Task: estimate the r2SCAN result for YAlO3 in Pnma (+2% biaxial strain in the (100) plane).
Answer: d_max from O to its first coordination shell 1.937 angstrom and strain component in the direction normal to (100) -1.582 %

Q: What does MGGAC give for AgMnF3 in Pm-3m (on the lattice of AgZnF3)?
A: The magnetic moment is 0.98 μB/atom.

Task: estimate the BEEF-vdW result for SrCaNb2O6 in Pmn2_1 (+0.75% uniaxial strain along [010]).
Answer: DOS within ~0.4 eV of E_F 0.315 states/eV per atom

Task: estimate the r²SCAN+D3(BJ) result for C10H20N6NiO8S2 in P-1 (at 1 GPa) (remark: without LO-TO splitting).
Answer: highest-frequency Γ mode without LO–TO splitting 3340 cm-1